DFT results

1T-ZrS<sub>2</sub> [P-3m1] | r2SCAN+rVV10 | formation energy per atom: -1.8 eV/atom [experiment: formation enthalpy = -135.3 kcal/mol (298 K)]
BaLaSbO5 [P212121] | DFT-r2SCAN | crystallographic density D<sub>x</sub>: 6.55 g/cm³ | energy relative to competing phases: 52 meV per atom | cohesive energy (E<sub>coh</sub>): 5.55 eV/atom
SrNbWO6 [P-1] | DFT-r2SCAN | net magnetization: 0.0 Bohr magnetons per atom
tetragonal MoNa<sub>3</sub>O<sub>5</sub> [I4/mmm] | r2SCAN+rVV10 | net magnetization: 0.0 Bohr magnetons per atom